DFT results

Formula, Space group, Method, Result, observed
Co3 Ni1 Sn6 Te6, "R3̄, no. 148", DFT (r2SCAN), density 7.30 g/cm³; energy above competing phases 39 meV/atom; cohesive energy 3.44 eV/atom; states at Fermi level 0.29 per eV per atom, -
As1 Gd1 Ge39 Se32 Te7, "P1, no. 1", DFT (r2SCAN), density 5.29 g/cm³; energy above competing phases 84 meV/atom; cohesive energy 3.37 eV/atom, -
B1 Co4 Ge1, "Pnma, no. 62", DFT (r2SCAN), density 8.60 g/cm³; energy above competing phases 83 meV/atom; cohesive energy 4.88 eV/atom; states at Fermi level 0.49 per eV per atom, -
Bi1 Fe2 O5, "Pbam, no. 55", r2SCAN+U, density 6.91 g/cm³, -
Li4 Mg1 N2, "R3̄m, no. 166", DFT (r2SCAN), density 1.77 g/cm³; cohesive energy 2.95 eV/atom, -
pyrochlore AlF₃, -, DFT (r2SCAN), density 2.50 g/cm³; energy above competing phases 20 meV/atom; cohesive energy 5.41 eV/atom, "AlF3 (R-3c): density 3.197 g/cm³ (293 K), cohesive energy 2067.5 kJ/mol (298.15 K, enthalpy of atomisation at 298 K)"
Ga1 Ru2 Zr1, "P4/mmm, no. 123", DFT (r2SCAN), density 9.87 g/cm³; energy above competing phases 2 meV/atom; cohesive energy 5.88 eV/atom; states at Fermi level 0.53 per eV per atom, -
Ga3 Mo2, "P4/m, no. 83", DFT (r2SCAN), density 8.79 g/cm³; energy above competing phases 155 meV/atom; cohesive energy 3.99 eV/atom; states at Fermi level 0.53 per eV per atom, -
Cu2 In5 Ni1 Sn1, "P3m1, no. 156", DFT (r2SCAN), density 7.96 g/cm³; energy above competing phases 6 meV/atom; cohesive energy 3.18 eV/atom; states at Fermi level 0.35 per eV per atom, -
Ir1 Si2, "C2/m, no. 12", DFT (r2SCAN), density 9.30 g/cm³; energy above competing phases 42 meV/atom; cohesive energy 6.04 eV/atom; states at Fermi level 0.14 per eV per atom, -
Hf2 N2 Sc1, "Immm, no. 71", DFT (r2SCAN), density 10.17 g/cm³; energy above competing phases 128 meV/atom; cohesive energy 6.86 eV/atom; states at Fermi level 0.46 per eV per atom, -
As1 Mn2 Te1, "Pna2₁, no. 33", DFT (r2SCAN), density 4.72 g/cm³; energy above competing phases 207 meV/atom; cohesive energy 3.22 eV/atom; states at Fermi level 0.32 per eV per atom, -
ZrNbGa4, Pmmm, DFT (r2SCAN), density 7.61 g/cm³; energy above competing phases 40 meV/atom; cohesive energy 4.38 eV/atom; states at Fermi level 0.31 per eV per atom, -
Ca8 Cu2 O9, "C2/m, no. 12", DFT (r2SCAN), density 3.78 g/cm³; energy above competing phases 53 meV/atom; cohesive energy 5.37 eV/atom, -
As2 Ba1 Ru2, "Fddd, no. 70", DFT (r2SCAN), density 7.60 g/cm³; energy above competing phases 113 meV/atom; cohesive energy 4.77 eV/atom; states at Fermi level 0.44 per eV per atom, -
Co4 Ge2 Nb1 Si2 Zr2, "Immm, no. 71", DFT (r2SCAN), density 7.61 g/cm³; energy above competing phases 43 meV/atom; cohesive energy 5.52 eV/atom; states at Fermi level 0.29 per eV per atom, -
Cs2 Nd1 Te4 Y1, "P2/m, no. 10", DFT (r2SCAN), density 5.11 g/cm³; energy above competing phases 3 meV/atom, -
Cd1 Mg2 Se2 Te1, "Cmc2₁, no. 36", r2SCAN+rVV10, density 4.29 g/cm³; energy above competing phases 56 meV/atom; cohesive energy 3.23 eV/atom, -
Fe13 Si3, "Pm3̄m, no. 221", DFT (r2SCAN), density 7.42 g/cm³; energy above competing phases 12 meV/atom; cohesive energy 4.82 eV/atom; states at Fermi level 0.71 per eV per atom, -
Nb2MnFeSi2, P21/m, DFT (r2SCAN), density 6.96 g/cm³; energy above competing phases 2 meV/atom; cohesive energy 5.60 eV/atom; states at Fermi level 0.43 per eV per atom, -
NbSi2, C222, DFT (r2SCAN), density 5.66 g/cm³; energy above competing phases 34 meV/atom; cohesive energy 5.76 eV/atom; states at Fermi level 0.33 per eV per atom, NbSi2 (P6222): density 5.7 g/cm³ (X-ray)
Ca3 H9 La1, "P3m1, no. 156", DFT (r2SCAN), density 2.67 g/cm³; energy above competing phases 22 meV/atom; cohesive energy 3.06 eV/atom, -
Ag1 Cd8, "I4/mmm, no. 139", DFT (r2SCAN), density 8.88 g/cm³; energy above competing phases 40 meV/atom; cohesive energy 1.25 eV/atom; states at Fermi level 0.35 per eV per atom, -
Ca2 Co1 Si1, "P4/nmm, no. 129", DFT (r2SCAN), density 2.83 g/cm³; energy above competing phases 58 meV/atom; cohesive energy 3.74 eV/atom; states at Fermi level 0.55 per eV per atom, -
Mn1 O6 Te1 Zn1, "P321, no. 150", r2SCAN+U, density 6.06 g/cm³; energy above competing phases -31 meV/atom, -
Rb2AgVSe4, Fddd, r2SCAN+rVV10, density 3.15 g/cm³; energy above competing phases 166 meV/atom; cohesive energy 3.41 eV/atom, -
breithauptite (NiSb), "P6₃/mmc, no. 194", revTPSS, density 8.77 g/cm³; states at Fermi level 0.53 per eV per atom, "density 8.74 g/cm³ (hexagonal, 298 K)"
Na1 Nb1 O2, "R3̄m, no. 166", DFT-PBEsol, density 5.67 g/cm³; energy above competing phases 200 meV/atom; states at Fermi level 0.33 per eV per atom, -
Li2MgNi3O8, R-3m, DFT (r2SCAN), density 4.32 g/cm³; energy above competing phases 34 meV/atom; cohesive energy 4.52 eV/atom, -
Ir2 Ru1, "P3̄m1, no. 164", DFT (r2SCAN), density 19.23 g/cm³; energy above competing phases 23 meV/atom; cohesive energy 6.87 eV/atom; states at Fermi level 0.89 per eV per atom, -
Be18 Te18 Zr19, "Pmm2, no. 25", r2SCAN+rVV10, density 5.96 g/cm³; energy above competing phases 55 meV/atom; cohesive energy 4.88 eV/atom; states at Fermi level 0.28 per eV per atom, -
Ni6GaO8, Fm-3m, DFT (r2SCAN), density 5.42 g/cm³; energy above competing phases 134 meV/atom; cohesive energy 4.76 eV/atom; states at Fermi level 0.47 per eV per atom, -